First-principles data

HSE06 on r2SCAN geometries predicts that an In atom (bonded to 6 O; 3.61 Å from the defect) at interstitial H (charge -1; as a hydroxyl; nearest metals Ga at 2.3 Å, Zn at 2.6 Å, Ga at 2.7 Å, Ga at 3.0 Å and In at 3.6 Å) in underdense amorphous InGaZnO4 of density 5.24 g/cm³ (remark: such values missed their lab check, which had only other elements; a learned potential made the glass; metals trap two of the electrons, and in HSE06 such forms are almost never as stable as charge +1) has a ¹¹⁵In NMR quadrupolar coupling parameter C_Q of -197 MHz.